Simulation summary

Q: What does RPBE give for S diffusion along the coincidence interface of Cu(111) with Al-terminated wurtzite AlN(0001) (coincidence-site match of 13:9 surface cells, θ = 13.9°, AlN strain -2.2%, -2.2%) (remark: the same calculation in r2SCAN missed its lab check; an idealized interface)?
A: The migration energy of the S–vacancy pair on Cu sites along [-101] is 1.04 eV, the migration energy of the S–vacancy pair on Cu sites along [1-21] is 1.04 eV, the S interstitial(cy) migration barrier along [-101] is 0.46 eV and the S interstitial(cy) migration barrier along [1-21] is 0.46 eV.